DFT-PBEsol predicts that HfO2 (space group P42/nmc) (-3.6% biaxial strain in the (100) plane) has an electron effective mass of 0.75 m_e. DFT-PBE gives cubic perovskite CaHfO3 (space group Pm-3m) (at 3 GPa) an electron effective mass of 0.52 m_e. DFT-PBEsol predicts that SiGe (space group R-3m) (+0.75% equibiaxial strain in (0001)) (remark: doubtful) has an electron effective mass of 0.05 m_e. DFT-r2SCAN gives Cs2NaInF6 (space group Fm-3m) an electron effective mass of 0.59 m_e. PW91 gives a freestanding sheet of ScTeI an electron effective mass of 0.84 m_e. rev-vdW-DF2 gives SrFBr (space group P4/nmm) (at the lattice parameters of SrFCl) an electron effective mass of 0.48 m_e. DFT-PBEsol gives Mg4HfSnO8 (space group P2/m) an electron effective mass of 0.39 m_e. GFN1-xTB (tight binding) predicts that B2NP (space group Cmm2) has an electron effective mass of 0.79 m_e. DFT-r2SCAN predicts that Ag2MgHgAs2S6 (space group P1) (under uniaxial strain of +1.5% in the [100] direction) has an electron effective mass of 0.52 m_e. DFT-r2SCAN predicts that Mg3Cd3Zn2O8 (space group Pmm2) (+1.5% equibiaxial strain in (001)) has an electron effective mass of 0.23 m_e. DFT-r2SCAN gives KYHf2O6 (space group Amm2) (at the lattice parameters of KLaHf2O6) (remark: doubtful) an electron effective mass of 0.97 m_e. GFN1-xTB (tight binding) predicts that h-boron nitride (space group P6_3/mmc) (under uniaxial strain of -1.5% in the [1-100] direction) has an electron effective mass of 0.71 m_e. DFT-r2SCAN gives AlAgSTe (space group Pmm2) an electron effective mass of 0.20 m_e. DFT-PBE gives Rb2Cd2Cl3I3 (space group P-4m2) an electron effective mass of 0.17 m_e. DFT-r2SCAN predicts that Ga5PAs4 (space group R3m) (+1.5% equibiaxial strain in (0001)) has an electron effective mass of 0.06 m_e. DFT (LDA) gives ScGa2AlN4 (space group Pm) an electron effective mass of 0.24 m_e. DFT-PBE gives SrCaTiO4 (space group I4mm) (-1% equibiaxial strain in (001)) (remark: doubtful) an electron effective mass of 0.60 m_e. DFT (LDA) gives zinc-blende GaP (space group F-43m) (+3% shear strain between [110] and [001]) (remark: doubtful) an electron effective mass of 0.19 m_e. Experiment gives GaP (F-43m) an electron mass of 0.25 m_e (n-type, cyclotron mass, B along [100], pulsed-field cyclotron resonance). DFT-r2SCAN gives MgZn4O5 (space group R3m) (-0.5% equibiaxial strain in (0001)) an electron effective mass of 0.23 m_e. DFT-PBE gives ScGaP2O8 (space group P-4) ((001) biaxial strain, ε∥ = +2%, ε⊥ = 0) an electron effective mass of 0.71 m_e. DFT-r2SCAN gives NaRb3H4 (space group Pmmm) an electron effective mass of 0.50 m_e. DFT-PBEsol predicts that ferroelectric lithium niobate (P = 3 GPa) (remark: doubtful) has an electron effective mass of 1.06 m_e. vdW-DF-cx predicts that Cs2PbGeI6 (space group Fm-3m) has an electron effective mass of 0.11 m_e. DFT-PBE gives Zn4GeSiO8 (space group I-4) (uniaxial strain ∥ [100]: +4.5%, transverse dimensions constant) an electron effective mass of 0.28 m_e. DFT-PBEsol gives PbMgS2 (space group R3m) (P = 6 GPa) an electron effective mass of 0.49 m_e. DFT-PBE predicts that MgCdZn2O4 (space group Amm2) (+0.75% uniaxial strain along [010]) has an electron effective mass of 0.18 m_e. DFT-PBEsol predicts that geikielite (MgTiO3) (space group R-3) (remark: doubtful) has an electron effective mass of 3.27 m_e. DFT-r2SCAN predicts that SnSi2CO8 (space group C2) has an electron effective mass of 0.65 m_e. DFT-PBE predicts that GaAl7N8 (space group P3m1) (-1.5% biaxial strain in the (0001) plane) has an electron effective mass of 0.32 m_e. vdW-DF-cx gives Ca2SrP2O8 (space group R-3m) (uniaxial strain ∥ [0001]: +3.6%, transverse dimensions constant) an electron effective mass of 1.67 m_e. rev-vdW-DF2 gives zirconium dioxide (ZrO2) (space group I4_1/amd) (at the lattice parameters of TiO2) an electron effective mass of 0.45 m_e. DFT-r2SCAN predicts that Zr3Si5C8 (space group P3m1) (uniaxial strain ∥ [0001]: +2%, transverse dimensions constant) has an electron effective mass of 0.87 m_e.